Calculated properties

Within AM05, SrPdPt (space group Imma) is found to have a DOS near EF (about ±0.4 eV) of 0.525 states/eV per atom.
Within BLYP, Hf₂TaNbN₄ (space group P3m1) is found to have a DOS near EF (about ±0.4 eV) of 0.269 states/eV per atom.